Simulation summary

PBE predicts that Ta2NbCrN4 (tantalum niobium chromium nitride) (P3m1) (biaxially strained by +3.6% in the (0001) plane) (remark: doubtful) has a strain normal to the (0001) plane of -4.236 %.

PBEsol predicts that PtNi3Si4 (R3) (-3% biaxial strain in the (0001) plane) has a strain normal to the (0001) plane of 4.130 %.

PBE predicts that In3Ga3WO12 (indium gallium tungsten oxide) (R3) (biaxially strained by -1% in the (0001) plane) has a strain normal to the (0001) plane of 0.982 %.

PBE+D3(BJ) gives Bi4S3Te3 (R3m) (biaxially strained by +1% in the (0001) plane) a strain normal to the (0001) plane of -1.135 %.

PBEsol gives ilmenite CdSnO3 (R-3) (biaxially strained by -1% in the (0001) plane) a strain normal to the (0001) plane of 1.125 %.

PBE predicts that Zn2SSe (P3m1) (biaxially strained by +3% in the (0001) plane) has a strain normal to the (0001) plane of -1.660 %.

LDA predicts that trigonal LiNbO3 (biaxially strained by -3% in the (0001) plane) has a strain normal to the (0001) plane of 2.016 %.

PBE gives the Ni-Ag-Cu-Sn compound Ni4AgCuSn2 (R-3m) (biaxially strained by -1.6% in the (0001) plane) a strain normal to the (0001) plane of 1.434 %.